DFT results

Compound	Space group	Case	Method	Remark	Result
NiSi	Pnma	free-standing 1.07 nm diameter [001] nanowire, 42 atoms per repeat, as Ni21Si21, 300 K, current along the wire	r2SCAN	not checked against measurements; partly reconstructed from the ideal cut	ballistic conductance 4.04 G₀; ballistic conductance per cross-sectional area 0.349 ×10¹⁵ S/m²; ratio to the bulk's ballistic conductance per area 0.694; ratio to the bulk's conductivity (at the same constant relaxation time) 0.228
RuAl	Pm-3m	free-standing 0.49 nm diameter [110] nanowire, 6 atoms per repeat, as Al3Ru3, 300 K, current along the wire	PBEsol on rescaled r2SCAN geometries	not checked against measurements; partly reconstructed from the ideal cut; functionals differ widely on its moments; its moments gain little, and may vanish with more k-points	ballistic conductance (Fermi level shifted by -0.2 eV) 2.14 G₀; ballistic conductance (Fermi level shifted by -0.1 eV) 1.23 G₀; ballistic conductance (Fermi level shifted by +0.1 eV) 0.694 G₀; ballistic conductance (Fermi level shifted by +0.2 eV) 1.37 G₀
PtAl	P2<sub>1</sub>3, no. 198	freestanding nanowire (growth direction [100], diameter 0.48 nm), 6 atoms per repeat, as Al3Pt3, 300 K, current along the wire	r2SCAN	not checked against measurements; partly reconstructed from the ideal cut	ballistic conductance (Fermi level shifted by -0.2 eV) 2.95 G₀; ballistic conductance (Fermi level shifted by -0.1 eV) 3.00 G₀; ballistic conductance (Fermi level shifted by +0.1 eV) 3.17 G₀; ballistic conductance (Fermi level shifted by +0.2 eV) 3.93 G₀
RuSi	Pm-3m, no. 221	freestanding nanowire (growth direction [100], diameter 0.93 nm), 16 atoms per repeat, as Ru8Si8, 300 K, current along the wire	r2SCAN	not checked against measurements; magnetic here, unlike the bulk, perhaps spuriously; functionals differ widely on its moments; its moments gain little, and may vanish with more k-points	ballistic conductance (Fermi level shifted by -0.2 eV) 8.26 G₀; ballistic conductance (Fermi level shifted by -0.1 eV) 8.42 G₀; ballistic conductance (Fermi level shifted by +0.1 eV) 5.94 G₀; ballistic conductance (Fermi level shifted by +0.2 eV) 5.97 G₀
CoAl	Pm-3m	free-standing 1.26 nm diameter [111] nanowire, 54 atoms per repeat, as Al27Co27, 300 K, current along the wire	PBEsol	not checked against measurements; functionals differ widely on its moments; the k-mesh may miscount a channel	ballistic conductance 6.81 G₀; ballistic conductance per cross-sectional area 0.425 ×10¹⁵ S/m²; ratio to the bulk's ballistic conductance per area 0.967; ratio to the bulk's conductivity (at the same constant relaxation time) 0.458; share of the ballistic conductance in the majority spin channel 35 %
Cu	Fm-3m, no. 225	freestanding nanowire (growth direction [111], diameter 1.27 nm), 69 atoms per repeat, 300 K, current along the wire	PBEsol on rescaled r2SCAN geometries	not checked against measurements	ballistic conductance 11.3 G₀; ballistic conductance per cross-sectional area 0.694 ×10¹⁵ S/m²; ratio to the bulk's ballistic conductance per area 0.617; ratio to the bulk's conductivity (at the same constant relaxation time) 0.297
Mo<sub>3</sub>Al	Pm-3n, no. 223	freestanding nanowire (growth direction [100], diameter 0.48 nm), 6 atoms per repeat, as Al2Mo4, 300 K, current along the wire	RPBE on rescaled r2SCAN geometries	not checked against measurements	ballistic conductance 3.96 G₀; ballistic conductance per cross-sectional area 1.64 ×10¹⁵ S/m²; ratio to the bulk's ballistic conductance per area 2.91; ratio to the bulk's conductivity (at the same constant relaxation time) 4.75
Pt	Fm-3m, no. 225	freestanding nanowire (growth direction [110], diameter 1.26 nm), 23 atoms per repeat, 300 K, current along the wire	RPBE on rescaled PBEsol geometries	not checked against measurements	ballistic conductance 22.1 G₀; ballistic conductance per cross-sectional area 1.32 ×10¹⁵ S/m²; ratio to the bulk's ballistic conductance per area 0.657; ratio to the bulk's conductivity (at the same constant relaxation time) 0.509
WSi<sub>2</sub>	I4/mmm, no. 139	freestanding nanowire (growth direction [100], diameter 1.26 nm), 30 atoms per repeat, as W10Si20, 300 K, current along the wire	r2SCAN	not checked against measurements; another spin state competes	ballistic conductance 5.50 G₀; ballistic conductance per cross-sectional area 0.340 ×10¹⁵ S/m²; ratio to the bulk's ballistic conductance per area 2.64; ratio to the bulk's conductivity (at the same constant relaxation time) 0.949
Ta	Im-3m, no. 229	freestanding nanowire (growth direction [111], diameter 1.73 nm), 37 atoms per repeat, 300 K, current along the wire	PBEsol + non-self-consistent spin-orbit coupling on rescaled r2SCAN geometries	not checked against measurements; functionals differ widely on its moments; its moments gain little, and may vanish with more k-points; the k-mesh may miscount a channel	ballistic conductance 20.2 G₀; ballistic conductance per cross-sectional area 0.681 ×10¹⁵ S/m²; ratio to the bulk's ballistic conductance per area 0.375; ratio to the bulk's conductivity (at the same constant relaxation time) 0.189
TaAs	I41md	free-standing 0.62 nm diameter [100] nanowire, 6 atoms per repeat, as Ta3As3, 300 K, current along the wire	PBEsol on rescaled r2SCAN geometries	not checked against measurements	ballistic conductance 5.00 G₀; ballistic conductance per cross-sectional area 1.29 ×10¹⁵ S/m²; ratio to the bulk's ballistic conductance per area 31.9; ratio to the bulk's conductivity (at the same constant relaxation time) 32.3
Os	P63/mmc	free-standing 1.5 nm diameter [0001] nanowire, 54 atoms per repeat, 300 K, current along the wire	PBEsol on rescaled r2SCAN geometries	not checked against measurements; functionals differ widely on its moments; the k-mesh may miscount a channel	ballistic conductance 21.1 G₀; ballistic conductance per cross-sectional area 0.936 ×10¹⁵ S/m²; ratio to the bulk's ballistic conductance per area 0.648; ratio to the bulk's conductivity (at the same constant relaxation time) 0.232; share of the ballistic conductance in the majority spin channel 47 %
CuAl<sub>2</sub>	I4/mcm, no. 140	freestanding nanowire (growth direction [100], diameter 0.43 nm), 6 atoms per repeat, as Al4Cu2, 300 K, current along the wire	r2SCAN	not checked against measurements; partly reconstructed from the ideal cut	ballistic conductance (Fermi level shifted by -0.2 eV) 3.80 G₀; ballistic conductance (Fermi level shifted by -0.1 eV) 2.36 G₀; ballistic conductance (Fermi level shifted by +0.1 eV) 2.00 G₀; ballistic conductance (Fermi level shifted by +0.2 eV) 2.00 G₀
Co	P6<sub>3</sub>/mmc, no. 194	freestanding nanowire (growth direction [10-10], diameter 0.86 nm), 24 atoms per repeat, 300 K, current along the wire	RPBE on rescaled PBEsol geometries	not checked against measurements; a lower magnetic state may have been missed	ballistic conductance (Fermi level shifted by -0.2 eV) 5.92 G₀; ballistic conductance (Fermi level shifted by -0.1 eV) 6.87 G₀; ballistic conductance (Fermi level shifted by +0.1 eV) 7.69 G₀; ballistic conductance (Fermi level shifted by +0.2 eV) 6.12 G₀
Nb	Im-3m, no. 229	freestanding nanowire (growth direction [100], diameter 1.32 nm), 25 atoms per repeat, 300 K, current along the wire	PBEsol + non-self-consistent spin-orbit coupling on rescaled r2SCAN geometries	not checked against measurements; functionals differ widely on its moments; the k-mesh may miscount a channel	ballistic conductance (Fermi level shifted by -0.2 eV) 23.9 G₀; ballistic conductance (Fermi level shifted by -0.1 eV) 27.5 G₀; ballistic conductance (Fermi level shifted by +0.1 eV) 25.6 G₀; ballistic conductance (Fermi level shifted by +0.2 eV) 22.8 G₀
Rh	Fm-3m, no. 225	freestanding nanowire (growth direction [100], diameter 1.21 nm), 32 atoms per repeat, 300 K, current along the wire	PBEsol on rescaled r2SCAN geometries	not checked against measurements; functionals differ widely on its moments	ballistic conductance 18.2 G₀; ballistic conductance per cross-sectional area 1.23 ×10¹⁵ S/m²; ratio to the bulk's ballistic conductance per area 0.516; ratio to the bulk's conductivity (at the same constant relaxation time) 0.266
Au	Fm-3m, no. 225	freestanding nanowire (growth direction [110], diameter 1.33 nm), 23 atoms per repeat, 300 K, current along the wire	PBEsol on rescaled r2SCAN geometries	not checked against measurements	ballistic conductance (Fermi level shifted by -0.2 eV) 16.9 G₀; ballistic conductance (Fermi level shifted by -0.1 eV) 16.8 G₀; ballistic conductance (Fermi level shifted by +0.1 eV) 14.6 G₀; ballistic conductance (Fermi level shifted by +0.2 eV) 14.9 G₀
MoSi2	I4/mmm	free-standing 0.46 nm diameter [100] nanowire, 4 atoms per repeat, as Mo2Si2, 300 K, current along the wire	RPBE on rescaled r2SCAN geometries	not checked against measurements; functionals differ widely on its moments	ballistic conductance 3.00 G₀; ballistic conductance per cross-sectional area 1.37 ×10¹⁵ S/m²; ratio to the bulk's ballistic conductance per area 12.3; ratio to the bulk's conductivity (at the same constant relaxation time) 14.4
WC	P-6m2, no. 187	freestanding nanowire (growth direction [10-10], diameter 0.97 nm), 36 atoms per repeat, as W18C18, 300 K, current along the wire	PBEsol on rescaled r2SCAN geometries	not checked against measurements; a slightly lower magnetic state may exist	ballistic conductance (Fermi level shifted by -0.2 eV) 3.36 G₀; ballistic conductance (Fermi level shifted by -0.1 eV) 1.86 G₀; ballistic conductance (Fermi level shifted by +0.1 eV) 3.81 G₀; ballistic conductance (Fermi level shifted by +0.2 eV) 2.50 G₀
IrAl	Pm-3m, no. 221	freestanding nanowire (growth direction [100], diameter 0.59 nm), 6 atoms per repeat, as Al3Ir3, 300 K, current along the wire	PBEsol + non-self-consistent spin-orbit coupling on rescaled r2SCAN geometries	not checked against measurements; functionals differ widely on its moments; its moments gain little, and may vanish with more k-points	ballistic conductance 4.15 G₀; ballistic conductance per cross-sectional area 1.20 ×10¹⁵ S/m²; ratio to the bulk's ballistic conductance per area 3.68; ratio to the bulk's conductivity (at the same constant relaxation time) 2.08
CoSi<sub>2</sub>	Fm-3m, no. 225	freestanding nanowire (growth direction [100], diameter 0.42 nm), 6 atoms per repeat, as Co2Si4, 300 K, current along the wire	PBEsol on rescaled r2SCAN geometries	not checked against measurements	ballistic conductance 1.99 G₀; ballistic conductance per cross-sectional area 1.09 ×10¹⁵ S/m²; ratio to the bulk's ballistic conductance per area 1.36; ratio to the bulk's conductivity (at the same constant relaxation time) 0.979; share of the ballistic conductance in the majority spin channel 75 %
Al	Fm-3m, no. 225	freestanding nanowire (growth direction [110], diameter 0.76 nm), 8 atoms per repeat, 300 K, current along the wire	PBEsol on rescaled r2SCAN geometries	not checked against measurements	ballistic conductance 11.6 G₀; ballistic conductance per cross-sectional area 1.96 ×10¹⁵ S/m²; ratio to the bulk's ballistic conductance per area 1.35; ratio to the bulk's conductivity (at the same constant relaxation time) 1.00
TiSi<sub>2</sub>	Fddd, no. 70	freestanding nanowire (growth direction [001], diameter 0.79 nm), with a the shortest axis and c the longest, 30 atoms per repeat, as Ti10Si20, 300 K, current along the wire	PBEsol on rescaled r2SCAN geometries	not checked against measurements; partly reconstructed from the ideal cut	ballistic conductance (Fermi level shifted by -0.2 eV) 1.41 G₀; ballistic conductance (Fermi level shifted by -0.1 eV) 1.66 G₀; ballistic conductance (Fermi level shifted by +0.1 eV) 0.882 G₀; ballistic conductance (Fermi level shifted by +0.2 eV) 1.37 G₀
TaN	P-6m2, no. 187	freestanding nanowire (growth direction [10-10], diameter 0.99 nm), 36 atoms per repeat, as Ta18N18, 300 K, current along the wire	r2SCAN	not checked against measurements; magnetic here, unlike the bulk, perhaps spuriously	ballistic conductance 1.53 G₀; ballistic conductance per cross-sectional area 0.155 ×10¹⁵ S/m²; ratio to the bulk's ballistic conductance per area 4.33; ratio to the bulk's conductivity (at the same constant relaxation time) 2.21; share of the ballistic conductance in the better-conducting spin channel 63 %
TiSi	Pnma	free-standing 0.55 nm diameter [001] nanowire, 8 atoms per repeat, as Ti4Si4, 300 K, current along the wire	RPBE on rescaled r2SCAN geometries	not checked against measurements; very sensitive to the Fermi level	ballistic conductance (Fermi level shifted by -0.2 eV) 0.503 G₀; ballistic conductance (Fermi level shifted by -0.1 eV) 0.624 G₀; ballistic conductance (Fermi level shifted by +0.1 eV) 1.48 G₀; ballistic conductance (Fermi level shifted by +0.2 eV) 1.74 G₀
RhSi	P213	free-standing 1.04 nm diameter [111] nanowire, 54 atoms per repeat, as Rh27Si27, 300 K, current along the wire	RPBE on rescaled r2SCAN geometries	not checked against measurements; partly reconstructed from the ideal cut	ballistic conductance (Fermi level shifted by -0.2 eV) 1.53 G₀; ballistic conductance (Fermi level shifted by -0.1 eV) 1.02 G₀; ballistic conductance (Fermi level shifted by +0.1 eV) 1.32 G₀; ballistic conductance (Fermi level shifted by +0.2 eV) 1.64 G₀
TaP	I41md	free-standing 0.92 nm diameter [110] nanowire, 20 atoms per repeat, as Ta10P10, 300 K, current along the wire	PBEsol on rescaled r2SCAN geometries	not checked against measurements	ballistic conductance 3.14 G₀; ballistic conductance per cross-sectional area 0.368 ×10¹⁵ S/m²; ratio to the bulk's ballistic conductance per area 6.78; ratio to the bulk's conductivity (at the same constant relaxation time) 4.42
Ir	Fm-3m, no. 225	freestanding nanowire (growth direction [110], diameter 1.69 nm), 43 atoms per repeat, 300 K, current along the wire	PBEsol on rescaled r2SCAN geometries	not checked against measurements; the k-mesh may miscount a channel	ballistic conductance 44.4 G₀; ballistic conductance per cross-sectional area 1.54 ×10¹⁵ S/m²; ratio to the bulk's ballistic conductance per area 0.753; ratio to the bulk's conductivity (at the same constant relaxation time) 0.435
Ag	Fm-3m, no. 225	freestanding nanowire (growth direction [110], diameter 1.03 nm), 14 atoms per repeat, 300 K, current along the wire	r2SCAN	not checked against measurements	ballistic conductance (Fermi level shifted by -0.2 eV) 9.97 G₀; ballistic conductance (Fermi level shifted by -0.1 eV) 9.99 G₀; ballistic conductance (Fermi level shifted by +0.1 eV) 10.0 G₀; ballistic conductance (Fermi level shifted by +0.2 eV) 10.3 G₀
PtSi	Pnma, no. 62	freestanding nanowire (growth direction [100], diameter 0.64 nm), 12 atoms per repeat, as Pt6Si6, 300 K, current along the wire	PBEsol + non-self-consistent spin-orbit coupling on rescaled r2SCAN geometries	not checked against measurements; partly reconstructed from the ideal cut; gapped, so only thermal carriers conduct and the value is very unsure	ballistic conductance 0.0216 G₀; ballistic conductance per cross-sectional area 0.0053 ×10¹⁵ S/m²; ratio to the bulk's ballistic conductance per area 0.0116; ratio to the bulk's conductivity (at the same constant relaxation time) 0.0025
NiAl	Pm-3m, no. 221	freestanding nanowire (growth direction [111], diameter 0.42 nm), 6 atoms per repeat, as Al3Ni3, 300 K, current along the wire	r2SCAN	not checked against measurements	ballistic conductance (Fermi level shifted by -0.2 eV) 2.15 G₀; ballistic conductance (Fermi level shifted by -0.1 eV) 2.90 G₀; ballistic conductance (Fermi level shifted by +0.1 eV) 3.42 G₀; ballistic conductance (Fermi level shifted by +0.2 eV) 3.97 G₀
Ru	P63/mmc	free-standing 0.8 nm diameter [0001] nanowire, 16 atoms per repeat, 300 K, current along the wire	PBEsol on rescaled r2SCAN geometries	not checked against measurements	ballistic conductance 5.84 G₀; ballistic conductance per cross-sectional area 0.901 ×10¹⁵ S/m²; ratio to the bulk's ballistic conductance per area 0.532; ratio to the bulk's conductivity (at the same constant relaxation time) 0.191; share of the ballistic conductance in the better-conducting spin channel 50 %